* half-Heusler GaPtTa, +1% uniaxial strain parallel to [110]: PET-OMAD-S (machine-learned potential) energy relative to the unstrained structure 1.057 meV atom⁻¹, uniaxial stress (tension positive) 1.908 GPa
* ordered In<sub>0.5</sub>Al<sub>0.5</sub>N (P3m1), +0.75% uniaxial strain parallel to [0001]: DFT-r2SCAN energy relative to the unstrained structure 0.633 meV atom⁻¹, uniaxial stress (tension positive) 2.119 GPa
* cubic BAs, +1.6% uniaxial strain parallel to [110]: DFT (LDA) energy relative to the unstrained structure 3.204 meV atom⁻¹, uniaxial stress (tension positive) 4.871 GPa
* ferroelectric LiTaO3 (R3c), -1.5% uniaxial strain along [0001]: DFT-r2SCAN energy relative to the unstrained structure 1.756 meV atom⁻¹, uniaxial stress (tension positive) -3.546 GPa
* stannite SnCdCu<sub>2</sub>Te<sub>4</sub>, +0.8% uniaxial strain parallel to [001]: r²SCAN+rVV10 energy relative to the unstrained structure 0.216 meV atom⁻¹, uniaxial stress (tension positive) 0.293 GPa
* chalcopyrite SnCdAs<sub>2</sub> (I-42d), +1.6% biaxial strain parallel to (110), zero out-of-plane strain: MACE-MPA-0+D3(BJ) (machine-learned potential) energy relative to the unstrained structure 5.393 meV atom⁻¹, avg. in-plane stress (+ = tension) 1.820 GPa
* argutite (GeO<sub>2</sub>), +1% uniaxial strain parallel to [001]: SG4 energy relative to the unstrained structure 1.130 meV atom⁻¹, uniaxial stress (tension positive) 3.982 GPa
* TeS (P1), -1% (001) biaxial strain: PET-OMat-S+D3(BJ) (machine-learned potential) energy relative to the unstrained structure 0.483 meV atom⁻¹, avg. in-plane stress (+ = tension) -0.300 GPa